Computed values

At the PBEsol level, a (100) slab of Al₅P₂As₃ (space group No. 119) (4.0 Å film) shows an IP of 5.70 eV. At the PBE+D3(BJ) level, a sheet of CdSnS3 (space group R3m) (2 layers) (remark: doubtful) shows a work function φ of 6.65 eV. At the PET-OMat-S (machine-learned potential) level, a (110) slab of Fe₂CoNi (space group No. 123) (8.1 Å film) shows a surface energy of 2.00 J/m^2. At the PBEsol level, YSc₄N₅ (space group No. 166) shows a theoretical energy separation between the highest filled and lowest empty states of 0.000 eV. At the r²SCAN level, Cs₄BiNbBr₁₂ (space group No. 166) shows a formation enthalpy of -1.62 eV/atom. At the r²SCAN level, In on the Sn site (InSn) (site 2 of 4) in Sn₂Ge₂C (space group No. 8) (25% In) shows a lattice parameter along the a axis of 13.03 Å, a lattice parameter b of 3.737 Å, a c of 9.991 Å, a ⟨d⟩ from the doped site to its 2 NNs of 2.251 Å and a per-atom volume change ΔV/V_0 of -1.238 %. According to PBE, a (001) slab of CuP₂ (space group No. 14) (7.0 Å film) has a surface energy of 1.15 J/m^2. According to HSE06@PBE, a neutral missing Al atom (VAl) in a sheet of MgAl₂H₈ (44-atom cell) has a theoretical maximum gap around the Fermi energy of 2.841 eV, a theoretical energy separation between the highest filled and lowest empty states of 2.841 eV, a net μ_spin per cell of 3 μ_B and a largest local spin magnetic moment μ_spin of 0.258 μ_B. According to r2SCAN+D3(BJ), RbAgIn₂Br₈ (space group No. 2) (remark: doubtful: it includes the strain energy of another functional's geometry) has an excess enthalpy over a mechanical mixture of P21/c RbInBr₄ and P21/c AgInBr₄ of 4.804 meV per atom. At the rev-vdW-DF2 level, TaWGeSi₃ (space group No. 38) shows an electronic density of states near the Fermi level (within about 0.4 eV) of 0.261 states/eV per atom. According to LDA, LaScTaNbO₈ (space group No. 5) has a B_0 of 167 GPa. According to PBE+D3, a two-dimensional crystal of CuInP₂Se₆ (space group No. 163) (2 layers) has an electron affinity (EA) of 4.84 eV. According to PBE, a (112̄0) slab of δ-WN (4.3 Å film) has an average distance from each atom to its closest neighbor of 2.113 Å, a vertical distance between the film's topmost and bottommost nuclei of 2.707 Å and a min. internuclear distance of 2.087 Å. At the PBEsol level, a neutral missing Ge atom (VGe) (site 2 of 3) in Ge₃Si₂C₃ (space group No. 156) (32-atom cell, from the pure elements) (remark: doubtful: it includes the strain energy of another functional's geometry) shows a defect formation energy of -1.43 eV. According to PBEsol, a two-dimensional crystal of ZrSnS₄ (space group No. 10) (1 layer) has an IP of 6.50 eV. At the PBEsol level, Ta on the vanadium site (Ta_{V}) (next to 4 Si and 10 V) in V₃Si (space group No. 131) (under +1.5% of biaxial strain in the (001) plane, 8.33% Ta) shows a lattice parameter along the a axis of 4.721 Å, a c of 4.661 Å, a ⟨d⟩ from the doped site to its 14 NNs of 2.755 Å and a per-atom volume change ΔV/V_0 of 1.843 %. According to PBEsol, a (111) slab of TiGa₃ (space group No. 221) (11.4 Å film) has a surface energy of 0.57 J/m^2. At the PBE0@PBE level, a (112̄0) slab of CaCd₂P₂ (space group No. 164) (6.5 Å film) shows an electron affinity (EA) of 3.43 eV. At the PET-OMat-S+D3(BJ) (machine-learned potential) level, Li₂BrCl (space group No. 123) shows an average volume per atom of 17.7 A^3/atom. Experimentally, MoN (phase not stated) has a work function of 5.33 eV (capacitor top electrode material). At the r²SCAN level, a (112̄0) slab of WC-type MoN (space group No. 187) (7.2 Å film) shows a work function φ of 4.36 eV. According to PET-OMat-S (machine-learned potential), TaNb2Si6 (space group C222) has an average volume per atom of 14.8 A^3/atom. At the MEAM (force field) level, Li₄Mg (space group No. 12) (remark: without LO-TO splitting) shows a highest phonon wavenumber at q = 0 (without LO–TO splitting) of 485 cm^-1. According to PBE, Pb2SeTe (space group R-3m) has a lattice parameter along the a axis of 4.516 Å, a c of 22.13 Å, a calculated density of 7.915 g/cc, an average distance from each atom to its closest neighbor of 3.161 Å and a min. internuclear distance of 3.126 Å. At the HSE06@PBE level, a two-dimensional crystal of BiAsSeTe₂ (space group No. 160) (1 layer) shows a theoretical bandgap energy of 1.27 eV. At the LDA level, a neutral missing In atom (VIn) in InGaPAs (space group No. 21) (under -2.4% of biaxial strain in the (110) plane (on the ordered crystal's own axes), 32-atom cell, from the pure elements) (remark: doubtful: it includes the strain energy of another functional's geometry) shows a defect formation energy of 3.60 eV. At the r2SCAN+D3(BJ)-ATM level, a (001) slab of B-phase VO₂ (6.2 Å film) (remark: doubtful: it includes the strain energy of another functional's geometry) shows a surface energy of 0.83 J/m^2. At the HSE06 level, the (100) surface of GaAl4Sb5 (space group Imm2) (8.7 Å film) shows an IP of 5.24 eV. According to PBEsol, AuAg₉InBi (space group No. 38) (remark: doubtful: the cell and its end members may not have kept one structure) has an excess enthalpy over a mechanical mixture of Cmmm AuAg₉In₂ and Cmmm AuAg₉Bi₂ of 3.344 meV per atom. According to BLYP, the (010) surface of HfSiO4 (space group Cmmm) (6.5 Å film) has an electron affinity (EA) of 4.92 eV. According to PBEsol+U, a (0001) slab of ilmenite-type NiTiO₃ (9.2 Å film) has an IP of 5.63 eV. According to AM05, the (110) surface of LiBi (space group P4/mmm) (14.1 Å film) (remark: doubtful) has a surface energy of 0.49 J/m^2. At the PBE level, Si₆CSn₂Ge₃ (space group No. 8) shows a calculated density of 4.150 g/cc, an average distance from each atom to its closest neighbor of 2.307 Å, a lattice parameter along the a axis of 17.00 Å, a lattice parameter b of 3.865 Å, a c of 7.943 Å and a conventional unit-cell parameter β of 102.9 °.